Computed values

| Formula | Symmetry | Theory | Remark | Formation enthalpy [eV/atom] |
|---|---|---|---|---|
| Ti5Mo4Ir | P4/mmm | LDA | doubtful: it includes the strain energy of another functional's geometry | -0.28 |
| Ti6In2C | Fm-3m | BEEF-vdW | doubtful: it includes the strain energy of another functional's geometry | -0.30 |
| Mg2TiSiN4 | Pmc21 | r²SCAN | - | -1.43 |
| Ba5Si | P4/mmm | PBEsol | - | -0.08 |
| W2V2Se3Te5 | P3m1 | optB88-vdW | doubtful: it includes the strain energy of another functional's geometry | -0.28 |
| ZnTiN2 | I41/amd | r²SCAN | - | -0.97 |
| Sc4CoCu3 | P4/mmm | r²SCAN | - | -0.30 |
| HfSn4S7Se3 | P3m1 | SOGGA | doubtful: it includes the strain energy of another functional's geometry | -0.62 |
| cubic KCdF3 | Pm-3m | r²SCAN | - | -2.68 |
| Pb2Sb2S3Po2 | P-3m1 | MS0 | doubtful: it includes the strain energy of another functional's geometry | -0.23 |
| NaHfPO5 | C2/c | PBEsol | doubtful: two programs disagree under PBEsol | -2.75 |
| Ba2Pt3AgSn4 | P-4m2 | LDA | - | -0.72 |
| Rh5RuAl6 | Cmmm | HSE06 | - | -1.33 |
| Ga2B2N3As | P3m1 | OFR2 | doubtful: it includes the strain energy of another functional's geometry | -0.24 |
| AlIn3Ge4O14 | R-3m | HSE06 | - | -1.80 |
| CaBiPO6 | P312 | revTPSS | doubtful: it includes the strain energy of another functional's geometry | -1.79 |